Simulation summary

We ran rev-vdW-DF2 on the reaction Ir(cyclo[C(CH2CH2)CHCHCHCH])(chd)* → Ir(chd)* + cyclo[C(CH2CH2)CHCHCHCH]* on Ir(100) (chd: 1,3-cyclohexadiene) (remark: this method puts whole depositions too far uphill; an adsorbate's ring lies on the surface, and has nearly left its metal) and found that its surface reaction energy ΔE, each adsorbate in its own cell is -0.46 eV.
We ran optB88-vdW//rev-vdW-DF2 on the reaction CH3CH(CH2)CH3* → CH3C(CH2)CH3* + H* on Al-terminated θ-CuAl2(001) precovered with 2.7 (Cp) per nm² (cell cross-section 1.83 nm^2) (remark: not checked against measurements; the layer rearranges into a higher form than its reference, and a lower one may exist) and found that its surface reaction energy ΔE, each adsorbate in its own cell is -0.08 eV.
We ran RPBE//rev-vdW-DF2 on the reaction CuI* + Al* → AlI* + Cu* on Al/Cu-terminated η2-CuAl(001) (axes b < c < a) (remark: this method puts whole depositions too far uphill) and found that its surface reaction energy ΔE, each adsorbate in its own cell is 0.47 eV.
We ran r²SCAN+rVV10//rev-vdW-DF2 on H elimination from cyclo[C(CH₂)CHCHCHCH]* to cyclo[C(CH)CHCHCHCH]* + H* on HfSi(210) with Si termination (axes b < c < a) (remark: not checked against measurements) and found that its surface reaction energy ΔE, each adsorbate in its own cell is 0.44 eV.
We ran RPBE//rev-vdW-DF2 on the reaction cyclo[C(C(CH2)(CH3))CHCHC(CH3)(O)CHCH]* → cyclo[C(C(CH)(CH3))CHCHC(CH3)(O)CHCH]* + H* on Ru(10-11) (remark: not checked against measurements) and found that its surface reaction energy ΔE, each adsorbate in its own cell is -0.15 eV.
We ran RPBE//rev-vdW-DF2 on the reaction Al(N(CH3)2)Br2* → Al(N(CH3)2)Br* + Br* on Al-terminated D023-ZrAl3(110) (remark: this method puts whole depositions too far uphill) and found that its surface reaction energy ΔE, each adsorbate in its own cell is -0.22 eV.
When the reaction Ta-O + HBr → Ta-Br + H-O of one molecule with one Ta-O bond in Ta₂O₅ in the amorphous state (at a typical Ta–O–Ta linkage of 141°, breaking bond 1.81 Å, target Ta bonded to 5 O, leaving O to 2 Ta) is calculated with r²SCAN+rVV10 (remark: this method missed its lab check on reaction energies; a learned potential made the glass; other bonds change too; the search is unsure in glasses with a metal; the molecule splits at another bond first; the attacked bond doesn't fully break; the search may have missed a lower form), the ΔrE relative to the infinitely separated molecule and glass, negative if exoergic is 1.22 eV.
We ran rev-vdW-DF2//r²SCAN+rVV10 on the reaction Ga(CH3)2* + H* → GaCH3* + CH4(g) (elimination from an adsorbed fragment; the group's CH3 leaves with the other site's H, and its Ga atom bonds to that site) at the two atoms of one dimer (Si-Ga(CH3)2 and Si-H) on silicon (001)-2x1 passivated with hydrogen except at the sites involved (slab area 2.36 nm² per cell) (remark: not checked against measurements) and found that its ΔE_rxn (to separated products) is 0.82 eV, its reaction energy with the products still adsorbed is 0.68 eV and its desorption energy E_des of the gaseous product is 0.15 eV.
When the etch step (*N)SiF3 + HF(g) + H2O(g) → *NH + H2O(g) + SiF4(g) (HF breaking the last Si-N back bond, with H2O as the proton's relay; once the site has reacted with 2 HF) on amorphous Si₃N₄ with NH₂ and NH surface densities of 4.3 and 4.3 nm⁻² (surface Si with pre-reaction bonds to F of 1.58, 1.58 and 1.58 Å and to N of 1.67 Å, of which the 1.67 Å one breaks, lateral cell area 1.16 nm²) is calculated with HSE06-D3(BJ)//r²SCAN+rVV10 (remark: not checked against measurements; its edge-sharing tetrahedra may be unusually reactive; one patch of a glass that a learned potential made; one site of one small amorphous model; the surface is metastable, as it has a lower form), the reaction energy from separated reactants to separated products is 0.03 eV, the reaction energy from separated reactants to adsorbed products is -0.79 eV and the E(both gaseous products desorbed) − E(both adsorbed) is 0.83 eV.
When CH₂OH* dissociation to HCHO* + H* on the RuAl(110) surface exposing both Al and Ru is calculated with RPBE//rev-vdW-DF2 (remark: not checked against measurements), the surface reaction energy ΔE, each adsorbate in its own cell is -0.82 eV.
We ran rev-vdW-DF2//r²SCAN+rVV10 on the reaction O-H* + InMe2(dmp) → O-InMe2* + NMe2Pr (first ligand exchange; dmp = 3-dimethylaminopropyl) on bixbyite-structure In₂O₃(111) surface hydroxylated with 3.4 bridge-bonded OH per nm² (periodic surface cell, 1.78 nm²) (remark: not checked against measurements) and found that its reaction energy from separated reactants to separated products is -0.72 eV, its reaction energy from separated reactants to separated products, best site found is -1.27 eV, its reaction energy from separated reactants to adsorbed products, before desorption is -1.39 eV and its E_des of the gaseous product is 0.67 eV.
When the reaction Mo((CH3)3CN)2(N(CH3)2)2* → Mo((CH3)3CN)2(CH3NCH2)(N(CH3)2)* + H* on Mo(110) precovered with 14.3 Si per nm² (1.75 nm² cell) is calculated with r²SCAN+rVV10//rev-vdW-DF2 (remark: this method puts whole depositions too far uphill; an adsorbed state may be short-lived; the surface itself rearranges), the surface reaction energy ΔE, each adsorbate in its own cell is -0.52 eV.